Calculated properties

## monoclinic ZrO2 (P21/c), V migration by the interstitial mechanism, path: the lowest for long-range travel along one line, charge +2
DD-r²SCAN results
remark: not checked against measurements
migration barrier: 2.56 eV

## RuTi (Pm-3m), indium diffusing by the vacancy mechanism, on the Ru sublattice, in a pair with one Ru vacancy
RPBE on r²SCAN geometries results
remark: not checked against measurements; a structure wasn't relaxed in its final electronic state; an upper bound; activation energies built on it missed their lab check
migration barrier (in all three dimensions): 3.85 eV
top of the highest hop in which the guest moves (above the lowest guest-vacancy pair): 1.33 eV

## diffusion of the interstitial F in bulk CoSi2
PBEsol results
remark: the same calculation in r2SCAN missed its lab check; some host atoms leave their sites in the lowest form
migration barrier: 1.47 eV

## RhSi (Pnma), Cu migration by the interstitial mechanism, axes b < a < c
r2SCAN results
remark: not checked against measurements
migration barrier (along [010]): 1.04 eV
migration barrier (within the (100) plane): 1.55 eV
migration barrier (in all three dimensions): 1.83 eV
solution energy at the highest saddle (against bulk Cu): 2.97 eV

## diffusion of the pair of substitutional Sn and a vacancy on Si sites in bulk MnP-type NiSi
RPBE results
remark: not checked against measurements
migration barrier: 1.35 eV

## RuSi (Pm-3m), Zn migration by the vacancy mechanism, on Si's site, paired with a vacancy of Si
optB86b-vdW on r²SCAN geometries results
remark: not checked against measurements; activation energies built on it missed their lab check
migration barrier (in all three dimensions): 1.79 eV
top of the highest hop in which the guest moves (above the lowest guest-vacancy pair): 1.79 eV

## Ta4N5 (I4/m), interstitial zinc (Zn_{i}) diffusion
PBEsol on r²SCAN geometries results
remark: not checked against measurements
migration barrier (along [001]): 5.42 eV
upper bound on the migration barrier (in all three dimensions): 5.44 eV
solution energy at the highest saddle (against bulk Zn): 7.57 eV

## NbB2 (P6/mmm), interstitial gold (Au_{i}) diffusion
optB86b-vdW on r²SCAN geometries results
remark: not checked against measurements; a lower path may be missing
migration barrier (within the (001) plane): 3.92 eV
upper bound on the migration barrier (in all three dimensions): 4.50 eV
solution energy at the highest saddle (against bulk Au): 12.74 eV
migration barrier as a true interstitial, never resting on a host atom's site: 0.08 eV